DFT results

[harmonic transition-state theory on rev-vdW-DF2] surface reaction W(OH)Cl4_ads → WCl4_ads + OH_ads over W(110) (remark: this method missed its lab check on barriers): log10 of the forward rate constant in s⁻¹ (200 °C) = 11.6, log10 of the forward rate constant in s⁻¹ (300 °C) = 11.8, log10 of the forward rate constant in s⁻¹ (400 °C) = 12.0, log10 of the backward rate constant in s⁻¹ (300 °C, per site at unit coverages) = 6.7
[HSE06 on r²SCAN+rVV10 geometries] h-BN-like GaN with 4.17% B substitution on the cation sublattice, layers constrained to be planar, wz (0001) in-plane lattice, ε_∥ = +3%, 1 SQS, Ga46B2N48 (remark: this method missed its lab check): calculated band gap (counting any defect levels) = 2.97 eV